Computed values

DFT (r2SCAN) gives the B2 NiIn (100) surface (terminated by a half-occupied layer of Ni, with In beneath) a tensile surface stress averaged over directions of -0.3 N/m. DFT (r2SCAN) predicts that the BaPtTeO6 (11-22) surface (space group P312) (O-terminated, with 2 O beneath) has a tensile surface stress averaged over directions of 0.1 N/m. r²SCAN+rVV10 gives the n = 2 Ruddlesden–Popper Ba3Hf2S7 (101) surface (terminated by a half-occupied layer of Ba, with S beneath) a tensile surface stress averaged over directions of 0.6 N/m. r²SCAN+rVV10 predicts that the La6AsTe3S2 (10-1) surface (space group C2/m) (terminated by 3 La, with AsTe3S2 beneath) has a tensile surface stress averaged over directions of 1.1 N/m. r²SCAN+rVV10 predicts that the (201) surface of SrBi2O4 (space group C2/m) (ending in Bi over O) has a tensile surface stress averaged over directions of 0.1 N/m. DFT (r2SCAN) gives the TiMoN2 (110) surface (space group P4/mmm) (TiMoN2-terminated, with TiMoN2 beneath) a tensile surface stress averaged over directions of 7.5 N/m. DFT (r2SCAN) predicts that the Ca5Au3 (110) surface (space group I4/mcm) (terminated by a half-occupied layer of Ca4Au2, with Au beneath) has a tensile surface stress averaged over directions of 0.4 N/m. DFT (r2SCAN) predicts that the (101) surface of GdRu2Ge2 (space group I4/mmm) (ending in half a plane of Gd over Ru) has a tensile surface stress averaged over directions of 0.4 N/m. r²SCAN+rVV10 predicts that the (100) surface of In4Se5S (space group C2/m) (ending in InSe over Se) has a tensile surface stress averaged over directions of 0.1 N/m. DFT (r2SCAN) predicts that the Mg2Ni3Rh (01-12) surface (space group R-3m) (terminated by a half-occupied layer of Ni, with Mg beneath) has a tensile surface stress averaged over directions of 1.5 N/m. DFT (r2SCAN) predicts that the (100) surface of LaSF (space group P4/nmm) (ending in half a plane of LaSF over LaSF) has a tensile surface stress averaged over directions of 0.9 N/m. r²SCAN+U predicts that the (10-1) surface of SrVF6 (space group P-1) (ending in F over F and F) has a tensile surface stress averaged over directions of 0.8 N/m. r²SCAN+rVV10 gives the GeS (100) surface (space group P4/nmm) (terminated by a half-occupied layer of GeS, with GeS beneath) a tensile surface stress averaged over directions of 0.2 N/m. DFT (r2SCAN) predicts that the Ni5O6 (131) surface (space group C2/m) (O-terminated, with Ni5O4 beneath) has a tensile surface stress averaged over directions of 3.1 N/m. DFT (r2SCAN) predicts that the hexagonal-diamond Ge (10-11) surface (space group P6_3/mmc) (Ge-terminated, with Ge and Ge beneath) has a tensile surface stress averaged over directions of 1.6 N/m. DFT (r2SCAN) predicts that the NbNiGe (001) surface (space group Pnma) (Nb-terminated, with Ge beneath) has a tensile surface stress averaged over directions of 3.6 N/m. DFT (r2SCAN) predicts that the (100) surface of HgP2 (space group Pna21) (ending in Hg over P) has a tensile surface stress averaged over directions of -0.3 N/m. r²SCAN+rVV10 predicts that the CsTmZnTe3 (011) surface (space group Cmcm) (Zn-terminated, with Te beneath) (remark: 4f levels left out) has a tensile surface stress averaged over directions of 0.2 N/m. DFT (r2SCAN) gives the Hg2ZnS3 (100) surface (space group Cmc2_1) (HgS-terminated, with ZnS beneath) a tensile surface stress averaged over directions of 0.2 N/m. DFT (r2SCAN) predicts that the Nb3Si (100) surface (space group I-4) (Nb-terminated, with Si beneath) has a tensile surface stress averaged over directions of 3.1 N/m. r²SCAN+rVV10 gives the (010) surface of Y3SiTe2 (space group Immm) (ending in Y3SiTe2 over Y3SiTe2) a tensile surface stress averaged over directions of 1.3 N/m. DFT (r2SCAN) gives the (100) surface of CaPt2O4 (space group P42/mmc) (ending in half a plane of Ca over PtO4) a tensile surface stress averaged over directions of -0.3 N/m. DFT (r2SCAN) gives the PrRhSi2 (001) surface (space group Cmcm) (PrRhSi2-terminated, with PrRhSi2 beneath) a tensile surface stress averaged over directions of 2.1 N/m. DFT (r2SCAN) predicts that the ZrIr (111) surface (space group Pm-3m) (terminated by a half-occupied layer of Zr, with Ir beneath) has a tensile surface stress averaged over directions of 2.2 N/m.